Computed values

With DFT (LDA), we obtain for O3 Pb4 S1 (space group Pm) (remark: doubtful: it includes the strain energy of another functional's geometry) a mixing energy relative to PbO and PbS in the Pbcm structure of 161.8 meV atom⁻¹.